Simulation summary

Formula & Space group & Case & Functional & Remark & Migration barrier for interstitial Cu along the easiest path, by HSE06 [eV] \\
\hline
rhombohedral C₃In₂N₆ & R3̄c & ion: Cu, by: interstitial, directions: 1 & a search for hops corrected in HSE06 (with a learned potential, which alone relaxed some or all structures) & - & 1.26 \\
silicocarnotite-type Ca₃O₁₂Si₃Y₂ & - & ion: Cu, by: interstitial, directions: 1 & a search for hops corrected in HSE06 (with a learned potential, which alone relaxed some or all structures) & - & 0.806 \\
trigonal Bi₂Mg₄O₉ & P3̄c1 & ion: Cu, by: interstitial, directions: 1 & a search for hops corrected in HSE06 (with a learned potential, which alone relaxed some or all structures) & - & 1.03 \\
SrV2O5 & Pmmn & - & a search for hops corrected in HSE06 (with a learned potential, which alone relaxed some or all structures) & - & 0.081 \\
BiAsO4 & I41/a & - & HSE06 (on a learned potential's structures, which DFT didn't relax again where its forces were small, with any size correction from that potential's own relaxations, and in HSE06's lattice) & - & 0.918 \\
tetragonal hafnium orthosilicate & I4₁/amd & - & a search for hops corrected in HSE06 (with a learned potential, which alone relaxed some or all structures) & - & 0.019 \\
trigonal CaGeN & P3̄m1 & ion: Cu, by: interstitial, directions: 1 & a search for hops corrected in HSE06 (with a learned potential, which alone relaxed some or all structures) & - & 1.243 \\
triclinic FeMoO₇V & P1̄ & - & HSE06 (on a learned potential's structures, which DFT didn't relax again where its forces were small, with any size correction from that potential's own relaxations, and in HSE06's lattice) & - & 1.091 \\
double perovskite barium indium niobate & - & - & HSE06 (on a learned potential's structures, which DFT didn't relax again where its forces were small, with any size correction from that potential's own relaxations, and in HSE06's lattice) & - & 1.178 \\
MgHfN2 & I41/amd & - & HSE06 (on a learned potential's structures, which DFT didn't relax again where its forces were small, with any size correction from that potential's own relaxations, and in HSE06's lattice) & - & 0.831 \\
monoclinic O₄VZr & P2/c & ion: Cu, by: interstitial, directions: 1 & a search for hops corrected in HSE06 (with a learned potential, which alone relaxed some or all structures) & - & 0.599 \\
monoclinic AlN₃SiSr & P2₁ & - & HSE06 (on a learned potential's structures, which DFT didn't relax again where its forces were small, with any size correction from that potential's own relaxations, and in HSE06's lattice) & - & 1.47 \\
orthorhombic FGaO & Cmmm & ion: Cu, by: interstitial, directions: 1 & HSE06 (on a learned potential's structures, which DFT didn't relax again where its forces were small, with any size correction from that potential's own relaxations, and in HSE06's lattice) & - & 0.549 \\
tetragonal Ba₃In₂O₆ & I4/mmm & - & HSE06 (on a learned potential's structures, which DFT didn't relax again where its forces were small, with any size correction from that potential's own relaxations, and in HSE06's lattice) & - & 0.261 \\
cubic perovskite BaNbO3 & Pm-3m & ion: Cu, by: interstitial, directions: 1 & a search for hops corrected in HSE06 (with a learned potential, which alone relaxed some or all structures) & - & 0.794 \\
orthorhombic GaLa₃O₆ & Cmc2₁ & - & HSE06 (on a learned potential's structures, which DFT didn't relax again where its forces were small, with any size correction from that potential's own relaxations, and in HSE06's lattice) & - & 0.314 \\
zircon-type lutetium orthovanadate & I4₁/amd & - & HSE06 (on a learned potential's structures, which DFT didn't relax again where its forces were small, with any size correction from that potential's own relaxations, and in HSE06's lattice) & - & 0.055 \\
monoclinic monocalcium aluminate & P2₁ & - & a search for hops corrected in HSE06 (with a learned potential, which alone relaxed some or all structures) & - & 1.369 \\
monoclinic HfO₄V & C2/m & - & HSE06 (on a learned potential's structures, which DFT didn't relax again where its forces were small, with any size correction from that potential's own relaxations, and in HSE06's lattice) & here with no correction for the supercell's size & 0.375 \\
Ga2Si2O7 & P21/c & ion: Cu, by: interstitial, directions: 1 & a search for hops corrected in HSE06 (with a learned potential, which alone relaxed some or all structures) & - & 1.427 \\
rhombohedral BiGaO₃ & R3c & ion: Cu, by: interstitial, directions: 1 & HSE06 (on a learned potential's structures, which DFT didn't relax again where its forces were small, with any size correction from that potential's own relaxations, and in HSE06's lattice) & - & 0.886 \\
YMn2O5 & Pbam & - & HSE06 (on a learned potential's structures, which DFT didn't relax again where its forces were small, with any size correction from that potential's own relaxations, and in HSE06's lattice) & - & 1.386 \\
cubic CrLiMg₆O₈ & Fm3̄m & ion: Cu, by: interstitial, directions: 1 & HSE06 (on a learned potential's structures, which DFT didn't relax again where its forces were small, with any size correction from that potential's own relaxations, and in HSE06's lattice) & - & 2.786 \\
trigonal ordered Ge₀.₅Si₀.₅O₂ & P3₁21 & ion: Cu, by: interstitial, directions: 1 & HSE06 (on a learned potential's structures, which DFT didn't relax again where its forces were small, with any size correction from that potential's own relaxations, and in HSE06's lattice) & - & 0.095 \\